{"formula": "Mg4CdTe5", "sg": "P3m1", "case": "Sb on Te's site", "xc": "r2SCAN+rVV10, against HSE06's band edges", "energy of the defect's acceptor level (E_VBM = 0) [eV]": 1.01, "energy separation between the deepest defect level and the nearest band edge [eV]": 1.01}
{"formula": "La4IrGa3", "sg": "Pmm2, no. 25", "xc": "r2SCAN+rVV10", "average volume per atom [Å³/atom]": 26.4}